| formula | space group | case | functional | mean Ir 4f7/2 binding energy with a core hole [eV] | range of the Ir 4f7/2 binding energies over the sites [eV] |
|---|---|---|---|---|---|
| IrOsRe6 | P-6m2 | element: Ir | r2SCAN, with a core hole | 60.58 | 0.00 |